Formula & Symmetry & Functional & Result \\
\hline
Mg6 Mn1 O8 & Fm$\bar{3}$m & r2SCAN+U & average Bader volume per Mg atom 4.5 Å³; average Bader volume per Mn atom 6.5 Å³; average Bader volume per O atom 14.1 Å³ \\
Mg3 Sn2 Sr1 & C2/m & r²SCAN & average Bader volume per Sr atom 22.3 Å³; average Bader volume per Mg atom 9.1 Å³; average Bader volume per Sn atom 56.5 Å³ \\
Se5 Sn5 Te1 & C2/m & r2SCAN+rVV10 & average Bader volume per Sn atom 22.4 Å³; average Bader volume per Te atom 32.8 Å³; average Bader volume per Se atom 32.8 Å³ \\
Mg2ZrZn & Pmmm & r²SCAN & average Bader volume per Mg atom 7.7 Å³; average Bader volume per Zr atom 27.1 Å³; average Bader volume per Zn atom 31.0 Å³ \\
As1 Mg1 N1 Th1 & R$\bar{3}$m & r²SCAN & average Bader volume per Th atom 20.7 Å³; average Bader volume per Mg atom 6.4 Å³; average Bader volume per As atom 37.9 Å³; average Bader volume per N atom 16.3 Å³ \\
MgNi2Zn & P4/mmm & r²SCAN & average Bader volume per Mg atom 4.9 Å³; average Bader volume per Ni atom 15.6 Å³; average Bader volume per Zn atom 13.5 Å³ \\
Bi1 C1 Ti3 & Cmcm & r²SCAN & average Bader volume per Ti atom 11.7 Å³; average Bader volume per C atom 14.5 Å³; average Bader volume per Bi atom 31.1 Å³ \\
As3 Br4 P1 Sr8 & R$\bar{3}$m & r2SCAN+rVV10 & average Bader volume per Sr atom 20.8 Å³; average Bader volume per As atom 45.3 Å³; average Bader volume per P atom 43.1 Å³; average Bader volume per Br atom 42.7 Å³ \\
Ag2 K2 Se4 Sn1 & P2/c & r2SCAN+rVV10 & average Bader volume per K atom 22.0 Å³; average Bader volume per Ag atom 22.2 Å³; average Bader volume per Sn atom 20.2 Å³; average Bader volume per Se atom 34.7 Å³ \\
Ca1 Pt2 Zn3 & P6/mmm & r²SCAN & average Bader volume per Ca atom 13.9 Å³; average Bader volume per Pt atom 22.7 Å³; average Bader volume per Zn atom 15.0 Å³ \\
Ba1 Ir1 O8 P2 & C2/m & r²SCAN & average Bader volume per Ba atom 25.0 Å³; average Bader volume per Ir atom 12.0 Å³; average Bader volume per P atom 2.9 Å³; average Bader volume per O atom 14.9 Å³ \\
C7H5BF2O3 & P21/c & r2SCAN+rVV10 & average Bader volume per C atom 9.7 Å³; average Bader volume per H atom 4.2 Å³; average Bader volume per B atom 2.0 Å³; average Bader volume per O atom 17.7 Å³; average Bader volume per F atom 14.4 Å³ \\
Ca2 N1 Pt1 Ru1 & P4/mmm & r²SCAN & average Bader volume per Ca atom 12.3 Å³; average Bader volume per Ru atom 21.0 Å³; average Bader volume per Pt atom 31.9 Å³; average Bader volume per N atom 11.8 Å³ \\
calcium selenate & P6$_{4}$22 & r²SCAN & average Bader volume per Ca atom 12.3 Å³; average Bader volume per Se atom 8.4 Å³; average Bader volume per O atom 16.8 Å³ \\
LaIrAs2 & R-3m & r²SCAN & average Bader volume per La atom 21.2 Å³; average Bader volume per Ir atom 20.6 Å³; average Bader volume per As atom 20.4 Å³ \\
Cd3 O4 Tl1 & Pmn2$_{1}$ & r²SCAN & average Bader volume per Tl atom 22.2 Å³; average Bader volume per Cd atom 18.2 Å³; average Bader volume per O atom 14.7 Å³ \\
As2 Na1 O6 Tl1 & C2/c & r²SCAN & average Bader volume per Na atom 9.8 Å³; average Bader volume per Tl atom 25.8 Å³; average Bader volume per As atom 8.6 Å³; average Bader volume per O atom 17.6 Å³ \\
PbFCl-type neodymium oxychloride & - & r²SCAN & average Bader volume per Nd atom 17.1 Å³; average Bader volume per O atom 12.7 Å³; average Bader volume per Cl atom 26.0 Å³ \\
C18H17NO2S & P21 & r2SCAN+rVV10 & average Bader volume per C atom 10.1 Å³; average Bader volume per H atom 6.4 Å³; average Bader volume per O atom 14.9 Å³; average Bader volume per N atom 13.5 Å³; average Bader volume per S atom 26.5 Å³ \\
Ac1 Np3 O12 Tl2 & C2/m & r2SCAN+U & average Bader volume per Tl atom 32.4 Å³; average Bader volume per Ac atom 20.6 Å³; average Bader volume per Np atom 14.1 Å³; average Bader volume per O atom 15.5 Å³ \\
Br6 K2 Ra1 & P$\bar{1}$ & r2SCAN+rVV10 & average Bader volume per K atom 21.6 Å³; average Bader volume per Ra atom 32.6 Å³; average Bader volume per Br atom 39.3 Å³ \\
Cu2 Gd1 La1 O2 Se2 & P4mm & r²SCAN & average Bader volume per La atom 19.0 Å³; average Bader volume per Gd atom 15.8 Å³; average Bader volume per Cu atom 13.5 Å³; average Bader volume per O atom 12.7 Å³; average Bader volume per Se atom 26.0 Å³ \\
strontium hafnate & P4/mbm & r²SCAN & average Bader volume per Sr atom 16.6 Å³; average Bader volume per Hf atom 9.7 Å³; average Bader volume per O atom 14.1 Å³ \\
C3 Ga3 Ti4 Y2 & C2/c & r²SCAN & average Bader volume per Y atom 14.9 Å³; average Bader volume per Ti atom 9.9 Å³; average Bader volume per Ga atom 22.9 Å³; average Bader volume per C atom 14.5 Å³ \\